According to DFT-r2SCAN, tetragonal CaAu$_5$Si [P4/mmm] has a density of 13.24 g/cm³, a cohesive energy of 3.71 eV/atom and a states at Fermi level of 0.31 per eV per atom. In experiments on BiSBr (Pnma), the density is 6.83 g/cm³ (298 K, X-ray). At the r2SCAN+rVV10 level, demicheleite-(Br) (BiSBr) shows a density of 6.50 g/cm³, an energy above competing phases of -41 meV/atom and a cohesive energy of 3.02 eV/atom. According to DFT-r2SCAN, orthorhombic MnPt [Imma] has a density of 14.11 g/cm³, an energy above competing phases of 25 meV/atom, a cohesive energy of 5.19 eV/atom and a states at Fermi level of 0.17 per eV per atom. According to DFT-r2SCAN, orthorhombic Cs$_2$RbNiO$_3$ [Amm2] has a density of 4.62 g/cm³, an energy above competing phases of 41 meV/atom and a cohesive energy of 3.43 eV/atom.